First-principles data

r2SCAN meta-GGA gives neutral V_Fe in Sn₃FeCa (I4mm) (25-atom cell) a mean outward shift of the defect site's first shell of neighbours of -0.220 Å and a largest shift of a host atom of 0.336 Å.
r²SCAN+D3(BJ) gives Ir substituting for Zn in Cu2ZnGeTe4 (I-42m) (1 in 5) (remark: doubtful) a substitution energy of 1.90 eV.
HSE06 hybrid DFT gives a (1 0 0)-oriented GaIn₂As₃ surface (Cmc2₁) (4.1 Å film) an ionization energy of 5.76 eV.
HSEsol predicts that a (0 1 0)-oriented AuLiP₂ surface (C2/m) (4.8 Å film) has an electron affinity of 3.16 eV.